First-principles data

We ran r2SCAN+rVV10 on VCuTl2Se4 (space group C2) and found that its theoretical density is 6.76 g cm⁻³, its energy relative to competing phases is 7 meV atom⁻¹ and its E_coh is 3.67 eV/atom.

We ran r2SCAN on PtNa (space group P-6m2) and found that its theoretical density is 10.97 g cm⁻³, its energy relative to competing phases is 101 meV atom⁻¹, its E_coh is 3.61 eV/atom and its D(E_F) is 0.33 per eV per atom.

We ran r2SCAN on W2PaBaN6 (space group P4/mmm) and found that its theoretical density is 8.92 g cm⁻³, its energy relative to competing phases is -60 meV atom⁻¹, its E_coh is 6.44 eV/atom and its D(E_F) is 0.29 per eV per atom.

When Ga2O3 (space group Pnma) is calculated with r2SCAN+rVV10, the theoretical density is 5.99 g cm⁻³, the energy relative to competing phases is -366 meV atom⁻¹ and the E_coh is 5.07 eV/atom. In experiments on Ga2O3 (C2/m), the cohesive energy is 4.94 eV per atom (heats of formation). In experiments on Ga2O3 (hexagonal), the density is 6440 kg/m³.